Relaxed structures from a DFT study of B on Si's site next to Mg on Si's site in SiC (P63mc)

They can include metastable forms and reference structures, such as a clean host or a free molecule. Learned potentials proposed many of the starting structures, and made any amorphous part.

A periodic cell (BC80MgSi78, charge -1, net moment 2 μB), relaxed in HSE06:
160
Lattice="-6.1558 10.6622 0 7.6948 -2.6655 -10.0772 -12.3116 -5.3311 0" pbc="T T T"
Si -1.558 2.638 -10.07
B -4.647 2.654 -10.063
C -4.623 2.661 -8.309
C -6.157 -5.326 -8.188
C -3.085 -5.33 -8.189
C -7.694 -2.664 -8.19
C -4.617 -2.663 -8.19
C -1.54 -2.665 -8.19
C 1.537 -2.661 -8.19
C 4.621 -2.662 -8.191
C -9.226 -0.001 -8.187
C -6.154 -0.001 -8.188
C -3.077 0.003 -8.19
C 0.001 0.002 -8.188
C 3.077 0.001 -8.193
C -10.77 2.665 -8.19
C -7.696 2.665 -8.191
C -1.536 2.663 -8.187
C 1.538 2.666 -8.19
C -6.167 5.331 -8.194
C 0.013 5.332 -8.189
C -3.078 5.329 -7.956
Si -4.618 -6.221 -7.56
Si -3.08 -3.553 -7.558
Si 0.001 -3.559 -7.565
Si -6.154 -3.55 -7.557
Si -7.689 -0.886 -7.557
Si -4.615 -0.886 -7.558
Si -1.541 -0.886 -7.563
Si 1.538 -0.887 -7.558
Si 4.616 -0.887 -7.563
Si -9.228 1.778 -7.561
Si -6.135 1.789 -7.595
Si -3.108 1.793 -7.595
Si 0 1.774 -7.557
Si 3.078 1.777 -7.562
Si -7.699 4.441 -7.565
Si -4.654 4.397 -7.588
Si 1.548 4.444 -7.558
Si 0.003 7.109 -7.559
Si -1.504 4.429 -7.546
Si -3.078 7.141 -7.544
C -7.699 -6.22 -5.671
C -9.236 -3.556 -5.667
C -6.155 -3.553 -5.662
C -3.081 -3.554 -5.66
C -10.768 -0.889 -5.662
C -7.694 -0.892 -5.662
C -4.616 -0.895 -5.659
C -1.538 -0.888 -5.667
C 1.539 -0.886 -5.661
C -12.31 1.778 -5.661
C -9.234 1.776 -5.662
C -6.151 1.779 -5.684
C -3.085 1.782 -5.683
C -0.001 1.775 -5.663
C -10.776 4.441 -5.667
C -7.699 4.442 -5.668
C -4.625 4.432 -5.666
C -6.153 7.107 -5.668
C -1.527 4.439 -5.647
C -3.076 7.12 -5.644
Si -6.163 -5.333 -5.051
Si -9.232 -5.33 -5.032
Si -7.698 -2.671 -5.034
Si -4.619 -2.67 -5.016
Si -1.537 -2.667 -5.043
Si -12.303 0.003 -5.033
Si -9.23 -0.001 -5.035
Si -6.154 0.004 -5.047
Si -3.079 0.004 -5.048
Si -0.001 -0.001 -5.037
Si -13.844 2.673 -5.029
Si -10.772 2.668 -5.033
Si -7.69 2.664 -5.048
Si -4.62 2.658 -5.043
Si -1.544 2.658 -5.042
Si 1.538 2.664 -5.038
Si -9.237 5.33 -5.041
Si -6.161 5.33 -5.045
Si -3.08 5.329 -5.05
Si -4.62 8.001 -5.034
C -10.777 -2.668 -3.153
C -7.705 -2.68 -3.154
C -6.156 0.005 -3.164
C -3.077 0.004 -3.163
C -7.693 2.664 -3.158
C -4.617 2.664 -3.152
C -1.541 2.664 -3.154
C -12.33 5.32 -3.184
C -9.237 5.326 -3.154
C -6.158 5.33 -3.153
C -3.079 5.331 -3.155
C -7.687 7.991 -3.163
C -9.23 -5.332 -3.144
C -4.622 -2.676 -3.108
C -12.31 0.002 -3.148
C -9.234 -0.002 -3.146
C 0 -0.002 -3.148
C -13.845 2.669 -3.143
C -10.777 2.67 -3.143
C -4.614 7.996 -3.149
Si -7.677 -4.456 -2.483
Si -10.768 -4.445 -2.515
Si -12.314 -1.777 -2.52
Si -9.236 -1.785 -2.512
Si -6.186 -1.77 -2.503
Si -3.056 -1.773 -2.503
Si -13.85 0.894 -2.519
Si -10.772 0.894 -2.514
Si -7.692 0.888 -2.517
Si -4.617 0.882 -2.522
Si -1.54 0.887 -2.515
Si -15.385 3.555 -2.513
Si -12.313 3.575 -2.487
Si -9.232 3.55 -2.519
Si -6.157 3.552 -2.523
Si -3.079 3.554 -2.522
Si -10.808 6.171 -2.519
Si -7.703 6.221 -2.523
Si -4.618 6.219 -2.521
Si -6.153 8.882 -2.514
C -6.324 -1.696 -0.673
C -10.915 5.866 -0.657
C -9.08 8.955 -0.668
C -10.754 -4.443 -0.623
C -12.319 -1.766 -0.626
C -9.266 -1.789 -0.622
C -13.847 0.904 -0.625
C -10.779 0.904 -0.622
C -7.705 0.91 -0.623
C -4.615 0.885 -0.627
C -1.521 0.913 -0.621
C -9.223 3.537 -0.626
C -15.377 3.554 -0.622
C -12.314 3.643 -0.593
C -6.155 3.556 -0.627
C -3.079 3.56 -0.626
C -13.754 6.161 -0.587
C -7.716 6.221 -0.627
C -4.62 6.22 -0.625
C -6.115 8.881 -0.621
Mg -10.796 7.941 -0.08
Si -13.849 -2.654 -0.002
Si -10.786 -2.666 -0.003
Si -7.702 -2.691 -0.018
Si -15.388 0.008 -0.003
Si -12.312 0.01 -0.004
Si -9.237 -0.002 -0.006
Si -6.173 -0.005 -0.013
Si -3.059 -0.006 -0.014
Si -16.906 2.669 -0.001
Si -13.828 2.699 -0.001
Si -10.794 2.698 -0.004
Si -7.693 2.666 -0.001
Si -4.617 2.662 -0.007
Si -18.453 5.331 -0.006
Si -15.341 5.336 -0.006
Si -6.165 5.333 -0.005
Si -7.673 8.014 -0.013

A periodic cell (BC80MgSi78, charge -2, net moment 1 μB), relaxed in HSE06:
160
Lattice="-6.1558 10.6622 0 7.6948 -2.6655 -10.0772 -12.3116 -5.3311 0" pbc="T T T"
B -4.638 2.649 -10.061
Si -3.107 5.317 -10.062
C -4.62 2.662 -8.306
C -6.158 -5.334 -8.19
C -3.078 -5.329 -8.191
C -7.693 -2.665 -8.189
C -4.619 -2.67 -8.189
C -1.538 -2.663 -8.19
C 1.542 -2.663 -8.187
C 4.615 -2.669 -8.192
C -9.234 0 -8.189
C -6.156 -0.001 -8.192
C -3.08 0.001 -8.194
C -0.002 0.005 -8.193
C 3.075 0.002 -8.193
C -10.771 2.67 -8.188
C -7.695 2.665 -8.189
C 1.535 2.667 -8.19
C -6.155 5.33 -8.19
C -3.078 5.333 -8.181
C 0 5.333 -8.189
C -1.552 2.675 -8.022
Si -4.614 -6.218 -7.558
Si -6.157 -3.553 -7.56
Si -3.077 -3.553 -7.56
Si 0.001 -3.556 -7.565
Si -7.691 -0.884 -7.562
Si -4.612 -0.882 -7.568
Si -1.544 -0.875 -7.569
Si 1.53 -0.882 -7.562
Si 4.61 -0.892 -7.565
Si -9.23 1.777 -7.561
Si -6.125 1.791 -7.597
Si -3.091 1.798 -7.581
Si -0.025 1.791 -7.552
Si 3.07 1.783 -7.563
Si -7.692 4.442 -7.562
Si -4.614 4.406 -7.596
Si 1.533 4.441 -7.562
Si -3.08 7.102 -7.556
Si 0 7.102 -7.563
Si -1.539 4.426 -7.542
C -7.702 -6.224 -5.673
C -9.232 -3.554 -5.663
C -6.158 -3.557 -5.667
C -3.078 -3.555 -5.664
C -10.774 -0.888 -5.66
C -7.696 -0.89 -5.663
C -4.62 -0.894 -5.668
C -1.54 -0.882 -5.669
C 1.539 -0.888 -5.662
C -12.315 1.779 -5.668
C -9.237 1.778 -5.665
C -6.152 1.778 -5.686
C -3.104 1.769 -5.657
C -10.773 4.444 -5.666
C -7.7 4.445 -5.664
C -4.614 4.432 -5.683
C -6.156 7.108 -5.669
C -3.081 7.11 -5.659
C 0.014 1.77 -5.645
C -1.539 4.465 -5.639
Si -6.163 -5.337 -5.051
Si -7.689 2.663 -5.051
Si -1.547 2.665 -5.065
Si -6.149 5.325 -5.052
Si -9.234 -5.33 -5.036
Si -7.694 -2.668 -5.034
Si -4.618 -2.667 -5.042
Si -1.539 -2.658 -5.046
Si -12.315 0.004 -5.032
Si -9.236 0.001 -5.037
Si -6.154 0.005 -5.05
Si -3.084 0.003 -5.042
Si 0.001 0.003 -5.036
Si -13.851 2.665 -5.034
Si -10.781 2.666 -5.037
Si -4.62 2.661 -5.041
Si 1.539 2.664 -5.035
Si -9.238 5.333 -5.019
Si -3.081 5.33 -5.039
Si -4.62 7.997 -5.038
C -4.622 -2.67 -3.155
C -6.154 0 -3.157
C -10.791 2.664 -3.161
C -7.687 2.661 -3.173
C -1.542 2.663 -3.158
C -12.33 5.32 -3.186
C -6.15 5.327 -3.172
C -7.696 8.007 -3.169
C -9.231 -5.33 -3.146
C -10.768 -2.663 -3.146
C -7.693 -2.672 -3.143
C -12.31 -0.001 -3.146
C -9.234 0.002 -3.147
C -3.08 -0.007 -3.148
C 0.002 0 -3.146
C -13.85 2.669 -3.144
C -4.62 2.667 -3.148
C -9.242 5.33 -3.121
C -3.081 5.333 -3.148
C -4.62 7.997 -3.148
Si -7.678 -4.457 -2.488
Si -10.767 -4.441 -2.516
Si -12.315 -1.78 -2.522
Si -9.229 -1.777 -2.513
Si -6.155 -1.777 -2.517
Si -3.08 -1.789 -2.521
Si -13.849 0.892 -2.516
Si -10.777 0.894 -2.509
Si -7.691 0.893 -2.517
Si -4.617 0.889 -2.521
Si -1.54 0.887 -2.523
Si -9.239 3.521 -2.506
Si -15.39 3.553 -2.513
Si -12.312 3.575 -2.483
Si -6.162 3.557 -2.523
Si -3.078 3.554 -2.523
Si -10.824 6.206 -2.518
Si -7.675 6.235 -2.508
Si -4.621 6.217 -2.514
Si -6.16 8.887 -2.512
C -9.244 3.368 -0.697
C -11.146 6.268 -0.661
C -7.55 6.316 -0.694
C -10.751 -4.434 -0.623
C -12.317 -1.79 -0.625
C -9.223 -1.785 -0.622
C -6.162 -1.763 -0.624
C -13.835 0.902 -0.623
C -10.796 0.869 -0.619
C -7.675 0.868 -0.624
C -4.612 0.889 -0.625
C -1.539 0.881 -0.625
C -15.387 3.554 -0.622
C -6.16 3.557 -0.63
C -3.074 3.558 -0.625
C -12.313 3.666 -0.589
C -13.777 6.17 -0.593
C -4.587 6.218 -0.621
C -9.243 8.86 -0.626
C -6.14 8.92 -0.62
Si -12.293 -5.319 -0.002
Si -10.764 -2.664 -0.004
Si -7.677 -2.702 -0.004
Si -15.373 0.012 -0.004
Si -12.313 -0.009 -0.004
Si -9.233 0.004 -0.006
Si -6.153 0 0.001
Si -3.081 -0.017 -0.006
Si -16.924 2.668 -0.004
Si -13.818 2.704 -0.007
Si -10.785 2.685 -0.019
Si -7.717 2.66 -0.019
Si -4.624 2.673 -0.008
Si -1.543 2.658 -0.003
Si -15.351 5.33 -0.001
Mg -9.261 5.324 -0.027
Si -6.16 5.353 -0.017
Si -7.671 7.99 -0.014

A periodic cell (BC80MgSi78, charge -3), relaxed in HSE06:
160
Lattice="-6.1558 10.6622 0 7.6948 -2.6655 -10.0772 -12.3116 -5.3311 0" pbc="T T T"
C -4.615 2.663 -8.306
C -6.157 -5.327 -8.188
C -3.081 -5.332 -8.19
C -7.697 -2.665 -8.189
C -4.617 -2.664 -8.192
C -1.537 -2.667 -8.191
C 1.542 -2.666 -8.191
C 4.618 -2.666 -8.191
C -9.23 -0.001 -8.186
C -6.157 -0.003 -8.187
C -3.077 0.001 -8.19
C 0.004 0.001 -8.186
C 3.076 -0.001 -8.193
C -10.77 2.665 -8.189
C -7.692 2.664 -8.193
C -1.541 2.667 -8.192
C 1.534 2.667 -8.191
C -6.153 5.328 -8.196
C 0.001 5.332 -8.189
C -3.076 5.332 -8.01
Si -4.616 -6.221 -7.559
Si -6.154 -3.551 -7.556
Si -3.076 -3.554 -7.56
Si 0.012 -3.566 -7.571
Si -7.69 -0.884 -7.557
Si -4.614 -0.883 -7.562
Si -1.541 -0.885 -7.567
Si 1.538 -0.898 -7.562
Si 4.614 -0.898 -7.564
Si -9.226 1.78 -7.562
Si -6.119 1.798 -7.602
Si -3.105 1.802 -7.602
Si -0.016 1.782 -7.566
Si 3.072 1.775 -7.564
Si -7.682 4.443 -7.57
Si -4.597 4.42 -7.589
Si 1.533 4.448 -7.563
Si -1.559 4.45 -7.552
Si -0.005 7.105 -7.562
Si -3.077 7.083 -7.548
C -7.697 -6.218 -5.671
C -9.237 -3.556 -5.669
C -6.154 -3.552 -5.665
C -3.079 -3.554 -5.666
C -10.768 -0.888 -5.662
C -7.694 -0.892 -5.663
C -4.615 -0.893 -5.665
C -1.538 -0.888 -5.669
C 1.539 -0.886 -5.661
C -12.311 1.778 -5.658
C -9.235 1.777 -5.662
C -6.152 1.78 -5.686
C -3.084 1.785 -5.682
C -0.001 1.775 -5.664
C -10.775 4.442 -5.667
C -7.699 4.443 -5.671
C -4.636 4.425 -5.658
C -6.15 7.105 -5.669
C -1.517 4.433 -5.64
C -3.075 7.132 -5.638
Si -3.08 0.011 -5.051
Si -3.081 5.328 -5.069
Si -9.231 -5.332 -5.033
Si -6.16 -5.331 -5.039
Si -7.696 -2.672 -5.033
Si -4.616 -2.668 -5.009
Si -1.533 -2.67 -5.045
Si -12.31 -0.002 -5.032
Si -9.23 -0.001 -5.035
Si -6.151 0.008 -5.049
Si -0.001 -0.001 -5.039
Si -13.85 2.672 -5.025
Si -10.775 2.669 -5.029
Si -7.688 2.666 -5.048
Si -4.621 2.666 -5.043
Si -1.542 2.665 -5.042
Si 1.537 2.664 -5.04
Si -9.234 5.331 -5.034
Si -6.155 5.324 -5.043
Si -4.614 7.998 -5.033
C -10.775 -2.667 -3.152
C -7.702 -2.68 -3.161
C -6.154 0.01 -3.173
C -3.078 0.01 -3.171
C -7.694 2.666 -3.157
C -12.324 5.324 -3.181
C -9.234 5.331 -3.16
C -3.078 5.332 -3.158
C -7.687 7.992 -3.169
C -9.229 -5.332 -3.145
C -4.619 -2.675 -3.127
C -12.306 0.005 -3.143
C -9.232 -0.001 -3.145
C -0.001 -0.001 -3.147
C -13.841 2.671 -3.138
C -10.775 2.674 -3.14
C -4.617 2.664 -3.149
C -1.54 2.664 -3.149
C -6.16 5.333 -3.149
C -4.618 7.998 -3.145
Si -7.667 -4.455 -2.48
Si -10.767 -4.446 -2.515
Si -12.313 -1.775 -2.519
Si -9.228 -1.786 -2.51
Si -6.174 -1.769 -2.502
Si -3.064 -1.769 -2.504
Si -13.852 0.894 -2.518
Si -10.77 0.898 -2.509
Si -7.686 0.89 -2.513
Si -4.616 0.883 -2.523
Si -1.544 0.888 -2.512
Si -15.385 3.554 -2.511
Si -12.311 3.585 -2.469
Si -9.232 3.563 -2.506
Si -6.157 3.555 -2.521
Si -3.08 3.556 -2.524
Si -10.802 6.175 -2.453
Si -7.709 6.223 -2.519
Si -4.619 6.219 -2.522
Si -6.159 8.88 -2.511
C -6.32 -1.683 -0.696
C -10.897 5.945 -0.654
C -9.076 8.976 -0.694
C -10.754 -4.445 -0.623
C -12.316 -1.766 -0.624
C -9.261 -1.793 -0.621
C -13.854 0.892 -0.623
C -10.776 0.902 -0.62
C -7.7 0.913 -0.621
C -4.615 0.888 -0.629
C -1.52 0.921 -0.619
C -9.213 3.531 -0.618
C -15.379 3.551 -0.62
C -12.331 3.626 -0.581
C -6.156 3.557 -0.625
C -3.081 3.558 -0.625
C -13.752 6.16 -0.593
C -7.724 6.221 -0.628
C -4.623 6.219 -0.624
C -6.12 8.879 -0.618
Si -13.847 -2.653 -0.003
Si -10.779 -2.667 -0.005
Si -7.671 -2.691 -0.025
Si -12.31 0.01 -0.005
Si -9.23 -0.003 -0.009
Si -6.172 -0.019 -0.02
Si -3.059 -0.015 -0.019
Si -16.911 2.67 -0.002
Si -13.826 2.688 -0.003
Si -10.795 2.706 -0.008
Si -7.701 2.666 -0.002
Si -4.62 2.658 -0.009
Si -18.456 5.33 -0.006
Si -15.33 5.339 -0.01
B -12.294 5.295 -0.018
Si -9.318 5.324 -0.025
Si -6.182 5.338 -0.009
Si -3.081 5.335 -0.004
Mg -10.792 7.937 -0.037
Si -7.7 8.017 -0.019
